| Crystal | System | Theory | Remark | Result |
|---|---|---|---|---|
| InGaZnO₄ quenched into the amorphous state at 270 K ps⁻¹ | Ga atom (neighbours O at 1.89, 1.89 and 1.94 Å; nearest metal In at 2.99 Å; 1.88 Å from the defect) with the most spin in its sphere at an O vacancy holding one H (charge 0; as H on metal; the missing O was bonded to 2 In and 1 Ga; nearest metals Ga at 1.9 Å, In at 2.3 Å, Zn at 2.7 Å, In at 2.7 Å and In at 3.6 Å) | r2SCAN | not checked against measurements; a learned potential made the glass; it may ionize in a larger cell; this method's Ga and In couplings were 30 to 70% too small in two measured radicals; the isotropic part lacks core polarization; this form is never the stable one in HSE06 | ⁶⁹Ga isotropic HFC constant 4092 MHz; smallest-magnitude principal value of the ⁶⁹Ga hyperfine tensor 4013 MHz; principal value of A(⁶⁹Ga) with the second-largest magnitude 4015 MHz; largest-magnitude principal value of the ⁶⁹Ga hyperfine tensor 4249 MHz |
| amorphous In-Ga-Zn oxide (In:Ga:Zn = 1:3:2) | Ga atom (neighbours O at 1.78, 1.82 and 1.83 Å; nearest metal Zn at 2.65 Å; 1.9 Å from the defect) at an O vacancy with one H 4.2 Å away (charge 0; as H on metal; the missing O was bonded to 2 In and 1 Ga; the metals nearest to the vacant site are Ga at 1.9 Å, Zn at 1.9 Å, Zn at 2.3 Å, In at 3.1 Å and Ga at 3.8 Å) | HSE06 on r2SCAN geometries | not checked against measurements; a learned potential made the glass; this method's Ga and In couplings were 30 to 70% too small in two measured radicals; the isotropic part lacks core polarization; this form is never the stable one in HSE06 | ⁶⁹Ga isotropic HFC constant 629 MHz; smallest-magnitude principal value of the ⁶⁹Ga hyperfine tensor 585 MHz; principal value of A(⁶⁹Ga) with the second-largest magnitude 588 MHz; largest-magnitude principal value of the ⁶⁹Ga hyperfine tensor 713 MHz |
| Ga₂O₃ in the amorphous state | Ga atom (neighbours O at 1.83 and 1.91 Å; H at 1.56 Å; nearest metal Ga at 2.70 Å; 1.12 Å from the defect) at an O vacancy with one H 2.1 Å away (charge 0; as H on metal; the missing O was bonded to 3 Ga; the metals nearest to the vacant site are Ga at 1.1 Å, Ga at 1.8 Å, Ga at 3.0 Å, Ga at 3.5 Å and Ga at 3.7 Å) | LAK on r2SCAN geometries | not checked against measurements; a learned potential made the glass; the isotropic part lacks core polarization; this form is never the stable one in HSE06 | ⁶⁹Ga isotropic HFC constant 33.0 MHz; smallest-magnitude principal value of the ⁶⁹Ga hyperfine tensor -43.0 MHz; principal value of A(⁶⁹Ga) with the second-largest magnitude -47.0 MHz; largest-magnitude principal value of the ⁶⁹Ga hyperfine tensor 190 MHz |
| In-Ga-Zn oxide (amorphous, 1:1:2 metal atomic ratio) | Ga atom (neighbours O at 1.81, 1.83 and 1.83 Å; nearest metal Zn at 2.91 Å; 1.77 Å from the defect) with the most spin in its sphere at an O vacancy with one H 4.0 Å away (charge 0; as H on metal; the missing O was bonded to 2 In and 2 Zn; the metals nearest to the vacant site are Ga at 1.8 Å, In at 2.0 Å, Zn at 2.1 Å, Zn at 2.8 Å and Zn at 3.3 Å) | HSE06 on r2SCAN geometries | not checked against measurements; a learned potential made the glass; this method's Ga and In couplings were 30 to 70% too small in two measured radicals; the isotropic part lacks core polarization; this form is never the stable one in HSE06 | ⁶⁹Ga isotropic HFC constant 827 MHz; smallest-magnitude principal value of the ⁶⁹Ga hyperfine tensor 772 MHz; principal value of A(⁶⁹Ga) with the second-largest magnitude 774 MHz; largest-magnitude principal value of the ⁶⁹Ga hyperfine tensor 936 MHz |
| In-Ga-Zn oxide (amorphous, 2:3:1 metal atomic ratio) | Ga atom (neighbours O at 1.88, 1.91 and 1.91 Å; nearest metal Zn at 2.66 Å; 3.56 Å from the defect) with the most spin in its sphere at an O vacancy holding one H (charge 0; as H on metal; the missing O was bonded to 1 In, 2 Ga and 1 Zn; nearest metals Ga at 1.8 Å, Ga at 2.2 Å, In at 2.4 Å, Zn at 2.9 Å and Ga at 3.6 Å) | LAK on r2SCAN geometries | not checked against measurements; a learned potential made the glass; it may ionize in a larger cell; the isotropic part lacks core polarization; this form is never the stable one in HSE06 | ⁶⁹Ga isotropic HFC constant 3082 MHz; smallest-magnitude principal value of the ⁶⁹Ga hyperfine tensor 3025 MHz; principal value of A(⁶⁹Ga) with the second-largest magnitude 3026 MHz; largest-magnitude principal value of the ⁶⁹Ga hyperfine tensor 3196 MHz |
| a-GaZnO (Ga:Zn = 2:1) | Ga atom (neighbours O at 1.88, 1.93 and 1.97 Å; H at 1.84 Å; nearest metal Ga at 2.93 Å; 1.84 Å from the defect) with the most spin in its sphere at an O vacancy with one H 3.0 Å away (charge 0; as H on metal; the missing O was bonded to 2 Ga and 2 Zn; the metals nearest to the vacant site are Ga at 1.9 Å, Zn at 2.1 Å, Ga at 2.1 Å, Zn at 3.2 Å and Ga at 3.2 Å) | r2SCAN | not checked against measurements; a learned potential made the glass; this method's Ga and In couplings were 30 to 70% too small in two measured radicals; the isotropic part lacks core polarization; this form is never the stable one in HSE06 | ⁶⁹Ga isotropic HFC constant 2312 MHz; smallest-magnitude principal value of the ⁶⁹Ga hyperfine tensor 2244 MHz; principal value of A(⁶⁹Ga) with the second-largest magnitude 2249 MHz; largest-magnitude principal value of the ⁶⁹Ga hyperfine tensor 2444 MHz |
| a-InGaO (In:Ga = 1:1) | Ga atom (neighbours O at 1.84, 1.84 and 1.91 Å; H at 1.61 Å; nearest metal Ga at 3.20 Å; 1.61 Å from the defect) at an O vacancy holding one H (charge 0; as H on metal; the missing O was bonded to 1 In and 2 Ga; nearest metals Ga at 1.8 Å, In at 2.1 Å, Ga at 2.8 Å, In at 3.5 Å and Ga at 3.7 Å) | r2SCAN | not checked against measurements; a learned potential made the glass; it may ionize in a larger cell; this method's Ga and In couplings were 30 to 70% too small in two measured radicals; the isotropic part lacks core polarization; this form is never the stable one in HSE06 | ⁶⁹Ga isotropic HFC constant 34.3 MHz; smallest-magnitude principal value of the ⁶⁹Ga hyperfine tensor 29.1 MHz; principal value of A(⁶⁹Ga) with the second-largest magnitude 29.6 MHz; largest-magnitude principal value of the ⁶⁹Ga hyperfine tensor 44.2 MHz |
| a-GaZnO (Ga:Zn = 1:1) | Ga atom (neighbours O at 1.82, 1.82, 1.86 and 1.91 Å; nearest metal Zn at 3.08 Å; 4.43 Å from the defect) at an O vacancy (charge +1; the missing O was bonded to 2 Ga and 1 Zn; nearest metals Ga at 1.6 Å, Ga at 2.0 Å, Zn at 2.4 Å, Zn at 3.1 Å and Zn at 3.2 Å) | LAK on r2SCAN geometries | not checked against measurements; a learned potential made the glass; the isotropic part lacks core polarization; this form is never the stable one in HSE06 | ⁶⁹Ga isotropic HFC constant 38.5 MHz; smallest-magnitude principal value of the ⁶⁹Ga hyperfine tensor 35.7 MHz; principal value of A(⁶⁹Ga) with the second-largest magnitude 36.1 MHz; largest-magnitude principal value of the ⁶⁹Ga hyperfine tensor 43.5 MHz |
| In-Ga-Zn oxide (amorphous, 1:2:1 metal atomic ratio) | Ga atom (neighbours O at 1.97, 1.97, 2.00 and 2.16 Å; nearest metal Zn at 2.93 Å; 1.99 Å from the defect) with the most spin in its sphere at an O vacancy holding one H (charge 0; as H on metal; the missing O was bonded to 1 In, 1 Ga and 1 Zn; nearest metals Zn at 1.7 Å, Ga at 2.0 Å, In at 2.6 Å, Ga at 3.1 Å and Ga at 3.3 Å) | r2SCAN | not checked against measurements; a learned potential made the glass; it may ionize in a larger cell; this method's Ga and In couplings were 30 to 70% too small in two measured radicals; the isotropic part lacks core polarization; this form is never the stable one in HSE06 | ⁶⁹Ga isotropic HFC constant 3121 MHz; smallest-magnitude principal value of the ⁶⁹Ga hyperfine tensor 3060 MHz; principal value of A(⁶⁹Ga) with the second-largest magnitude 3061 MHz; largest-magnitude principal value of the ⁶⁹Ga hyperfine tensor 3241 MHz |
| amorphous In-Ga-Zn oxide (In:Ga:Zn = 1:3:6) | metal with the most spin at an O vacancy holding one H (charge 0; with one electron trapped on metals) | LAK on r2SCAN geometries | not checked against measurements; a learned potential made the glass; the isotropic part lacks core polarization; such forms are almost never the stable ones; some sites may ionize in a larger cell | mean isotropic hyperfine constant a_iso for ⁶⁹Ga over 16 sites where that is Ga 2007 MHz; lowest isotropic hyperfine constant a_iso for ⁶⁹Ga of 16 sites where that is Ga 1037 MHz; maximum isotropic ⁶⁹Ga HFC over 16 sites where that is Ga 3956 MHz; 1σ scatter of the gallium-69 isotropic hyperfine interaction over 16 sites where that metal is Ga 787 MHz; isotropic ⁶⁹Ga hyperfine coupling (mean over the 13 sites where it's bonded to 3 O) 2086 MHz; isotropic ⁶⁹Ga hyperfine coupling (mean over the 3 sites where it's bonded to 3 O and 1 H) 1663 MHz |
| a-InGaO (In:Ga = 1:2) | metal with the most spin at an O vacancy (charge +1) | HSE06 on r2SCAN geometries | not checked against measurements; a learned potential made the glass; this method's Ga and In couplings were 30 to 70% too small in two measured radicals; the isotropic part lacks core polarization; such forms are almost never the stable ones; some sites may ionize in a larger cell | maximum isotropic ⁶⁹Ga HFC over 21 sites where that is Ga 4036 MHz; 1σ scatter of the gallium-69 isotropic hyperfine interaction over 21 sites where that metal is Ga 838 MHz |
| a-InGaO (In:Ga = 1:5) | Ga atom (neighbours O at 1.85, 1.91, 1.92, 1.93 and 2.11 Å; nearest metal Ga at 2.82 Å; 4.23 Å from the defect) at an O vacancy (charge +1; the missing O was bonded to 1 In and 2 Ga; nearest metals In at 2.1 Å, Ga at 2.2 Å, Ga at 2.4 Å, Ga at 2.8 Å and Ga at 2.8 Å) | r2SCAN | not checked against measurements; a learned potential made the glass; this method's Ga and In couplings were 30 to 70% too small in two measured radicals; the isotropic part lacks core polarization; this form is never the stable one in HSE06 | ⁶⁹Ga isotropic HFC constant 50.6 MHz; smallest-magnitude principal value of the ⁶⁹Ga hyperfine tensor 49.0 MHz; principal value of A(⁶⁹Ga) with the second-largest magnitude 49.3 MHz; largest-magnitude principal value of the ⁶⁹Ga hyperfine tensor 53.4 MHz |